First-principles data

With GGA-PBEsol, we obtain for Ti₆AgAu (space group Pm3̄, cubic) a longitudinal acoustic velocity (polycrystalline average) of 5.556 km/s, a polycrystalline shear wave velocity of 3.026 km/s and a Debye characteristic temperature from elastic data of 397.7 K.
Calculations on antifluorite Mg₂Si (+1% biaxial strain in the (001) plane) with r²SCAN yield an elastic strain energy of 1.866 meV atom⁻¹ and a mean in-plane stress (negative in compression) of 1.396 GPa.
Calculations on CdZn3S4 (space group R3m) (at 0.5 GPa) with SevenNet-0 (machine-learned potential) yield a lowest q = 0 optical phonon frequency ν_opt (minus sign if imaginary) of 44.38 cm^-1.
With HSE, we obtain for HfNi₆Sn (space group P6̄m2, hexagonal) a calculated band-gap energy of 0.0 eV.
Calculations on Ca₂Ag₃La (space group P4/mmm, tetragonal) with GGA-PBEsol yield a formation energy per atom of -0.3 eV/atom.
With r2SCAN-L, we obtain for Ti₃Nb (space group Cmcm, orthorhombic) a N(E) within ~0.2 eV of E_F of 1.203 states/eV per atom.
Calculations on Ti₃NbIr₂ (space group Cmmm, orthorhombic) with N12 yield an average volume per atom of 15 Å3/atom.
Calculations on AuZn₂AlTe₄ (space group I4̄2m, tetragonal) with DD-PBE0 yield a calculated smallest valence-to-conduction band gap at the same k-point of 1.406 eV.
With r²SCAN, we obtain for CdAlAsS (space group R3m, rhombohedral) (on the lattice of CdGaAsS) a lowest q = 0 optical phonon frequency ν_opt (minus sign if imaginary) of 58.57 cm^-1.
With OFR2, we obtain for TaTi₃CN (space group Cm, monoclinic) (remark: doubtful: it includes the strain energy of another functional's geometry) a formation energy per atom of -1.0 eV/atom.
Calculations on LiAgSc₂Te₄ (space group I4̄, tetragonal) with GGA-PBEsol (remark: without LO-TO splitting) yield a highest optical phonon frequency at Γ of 289 cm^-1.
Calculations on TiV₂CN₂ (space group P3m1, trigonal) with HSE yield a second-order elastic constant C33 of 890.3 GPa, a second-order elastic constant C44 of 173.8 GPa, a maximum atom-resolved spin moment of 0.795 μB, a VRH Poisson's ratio of 0.224, a longitudinal acoustic velocity (polycrystalline average) of 10.09 km/s and a polycrystalline shear wave velocity of 6.015 km/s.
With r²SCAN, we obtain for B8P5Sb3 (space group Pm) a mean distance d_avg of the 4 nearest atoms from the B site of 2.087 angstrom.
With optB88-vdW, we obtain for Pd3Au (space group I4/mmm) (at 8 GPa) a N(E) within ~0.2 eV of E_F of 1.576 states/eV per atom and a Fermi-surface average of v_F of 2.446 10⁵ m/s.
Calculations on YZrPt (space group P4/nmm, tetragonal) with PET-OMat-S (machine-learned potential) yield an average volume per atom of 24 Å3/atom.
Calculations on AgMg₂GaO₄ (space group I4̄2m, tetragonal) (+3.38% shear strain between [001] and [100]) with GGA-PBEsol yield an elastic strain energy of 2.253 meV atom⁻¹ and a shear stress τ of 1.702 GPa.
With GGA-PBEsol, we obtain for CuRhO₂ (space group C2/m, monoclinic) a G_Hill of 46.15 GPa, a modulus of elasticity (Hill average) of 127.9 GPa, a VRH Poisson's ratio of 0.386, a longitudinal acoustic velocity (polycrystalline average) of 5.894 km/s, a polycrystalline shear wave velocity of 2.542 km/s and a Debye characteristic temperature from elastic data of 378.4 K.
Calculations on NaCaBi (space group F4̄3m, cubic) with PET-OMat-S (machine-learned potential) yield a K_0 of 24 GPa.
Calculations on Zr₂Pt₂GaSb (space group I4̄2d, tetragonal) with PET-OMAD-S (machine-learned potential) yield a lowest q = 0 optical phonon frequency ν_opt (minus sign if imaginary) of 97.73 cm^-1.
With vdW-DF3-opt1, we obtain for CrAl₂Ga₂ (space group Fmmm, orthorhombic) an average volume per atom of 18 Å3/atom.
With GGA-PBEsol, we obtain for HfPt₂Se₄Te₂ (space group P3̄m1, trigonal) (on the lattice of TiPt2Se4Te2) (remark: doubtful) a N(E) within ~0.2 eV of E_F of 0.293 states/eV per atom.
Calculations on RbKS₅ (space group Cm, monoclinic) (at 3 GPa) with MVS yield a calculated smallest valence-to-conduction band gap at the same k-point of 1.742 eV.
Calculations on YCuAl (space group C2/m, monoclinic) with vdW-DF2 yield an average volume per atom of 21 Å3/atom.
With RS-DDH, we obtain for RbNa₂OCl (space group P4/mbm, tetragonal) a median energy of optical transitions of 11.45 eV.